Simulation summary

When the tin platinum sulfide SnPtS4 in P-3m1, trigonal (+2% biaxial strain in the (0001) plane, other dimensions held) is calculated with r2SCAN+rVV10, the electron band mass is 0.46 m₀.
When ordered Zr0.25Ti0.75O2 in Cm, monoclinic (-1% biaxial strain in the (100) plane) is calculated with GFN1-xTB (tight binding) (remark: doubtful), the electron band mass is 2.91 m₀.
We ran PBE on ordered Sr0.5Ca0.5CO3 in Pmc21, orthorhombic (+2.25% biaxial strain in the (001) plane) (remark: doubtful) and found that its electron band mass is 1.26 m₀.
When the strontium aluminum tantalum oxide Sr2AlTaO6 in P4/mmm, tetragonal is calculated with PBE (remark: doubtful), the electron band mass is 0.42 m₀.
When Li3SrAlTe4 in P-43m (+2% biaxial strain in the (001) plane, other dimensions held) is calculated with LDA, the electron band mass is 0.30 m₀.
When Ag3ClBr2 in P-3m1, trigonal is calculated with GFN1-xTB (tight binding), the electron band mass is 0.66 m₀.
We ran r2SCAN+D4 on AlB7N8 in Pmm2, orthorhombic (remark: doubtful) and found that its electron band mass is 0.82 m₀.
When Mo4SSe7 in P3m1 is calculated with PBE+D3(BJ), the electron band mass is 0.59 m₀.
We ran mBJ on ordered ZnAl1.5In0.5Se4 in C2, monoclinic and found that its electron band mass is 0.27 m₀.
When ordered Ge1.5Si1.5N4 in Imm2, orthorhombic is calculated with PBE+D3, the electron band mass is 0.36 m₀.
We ran PBE on 3C-SiC in F-43m, cubic (-1.5% uniaxial strain along [001], other dimensions held) (remark: doubtful: the result may have an error that comes from the set-up or the analysis) and found that its electron band mass is 0.30 m₀. When unstrained SiC (zincblende, F-43m) is measured, the electron mass is 0.31 m_e.
When ordered BaHf0.5Zr0.5O3 in P4/mmm, tetragonal is calculated with PBE, the electron band mass is 0.49 m₀.
When ordered MgS0.2Se0.4Te0.4 in Imm2, orthorhombic is calculated with PBEsol, the electron band mass is 0.21 m₀.
When ordered Sn0.125Ge0.875Se in Cm, monoclinic is calculated with r2SCAN+rVV10, the electron band mass is 0.24 m₀.
When Ba3Si6N2O12 in P-3 is calculated with r2SCAN, the electron band mass is 0.51 m₀.
We ran SCAN on the hafnium oxide HfO2 in C2/m, monoclinic and found that its electron band mass is 2.37 m₀.